First-principles data

compound  system  theory  remark  result
loss of one H atom from adsorbed CH3NH to the W(110) surface, leaving CH2NH* and H*  -  harmonic transition-state theory on RPBE//rev-vdW-DF2  -  log₁₀ of the forward rate constant k_f (s⁻¹) at 200 °C 5.9; log₁₀ of the forward rate constant k_f (s⁻¹) at 300 °C 7.0; log₁₀ of the forward rate constant k_f (s⁻¹) at 400 °C 7.9; log10 of the reverse reaction rate per site in s⁻¹ at unit coverages and 300 °C 1.8
amorphous 2:2:1 indium-gallium-zinc oxide  Ga atom (bonded to 4 O; 2.68 Å from the defect) at interstitial H (charge -1; as a hydroxyl; nearest metals Ga at 2.7 Å, In at 2.7 Å, In at 2.8 Å, In at 2.9 Å and In at 3.1 Å)  LAK on r2SCAN geometries  such values missed their lab check; a learned potential made the glass; metals trap two of the electrons, and in HSE06 such forms are almost never as stable as charge +1  ⁷¹Ga NMR quadrupolar coupling parameter C_Q -14.4 MHz
gas-phase reaction TaF3(OH)2 → TaF3(OH) + OH  -  a collision-limit estimate on ωB97M(2)//PBE0-D3(BJ)  not checked against measurements  log10 of the upper limit to the high-pressure-limit rate constant (s⁻¹) at 200 °C -34.8; log10 of the upper limit to the high-pressure-limit rate constant (s⁻¹) at 300 °C -25.5; log10 of the upper limit to the high-pressure-limit rate constant (s⁻¹) at 400 °C -19.0
low-density amorphous structure of InGaZnO4 at 5.24 grams per cubic centimetre  O atom (bonded to 2 In and 1 Zn; to 3 In and 1 Zn without the defect; 2.35 Å from the defect) at an O vacancy (charge +2; the missing O was bonded to 2 In and 2 Zn; nearest metals In at 2.0 Å, Zn at 2.2 Å, Zn at 2.3 Å, Ga at 3.4 Å and Ga at 3.8 Å)  r²SCAN  such values missed their lab check; a learned potential made the glass; includes a lasting rearrangement of the glass  C_Q(¹⁷O) 3.62 MHz; electric-field-gradient (EFG) asymmetry η 0.68